[DFT-r2SCAN] ordered Mg₀.₅Cd₀.₅IrRhAl in #115: energy of mixing from MgIrRhAl and CdIrRhAl in the F-43m structure = 2.122 meV/atom